Calculated properties

ZrTeSe4 (C2/m), (100) in-plane biaxial strain of +1.5% by rev-vdW-DF2 → mean electron effective mass 0.11 electron masses
FeCo5Ge2 (I4/mmm) by MACE-MPA-0 (machine-learned potential) → lowest optical phonon at the zone centre (negative if imaginary) 72.46 cm⁻¹
ZrGe2SSe5 (Cm) by rev-vdW-DF2 → calculated band gap 0.0 eV
MoWIr6Ge8 (R3) by revTPSS → density of states within about 0.4 eV of the Fermi level 0.476 states/eV per atom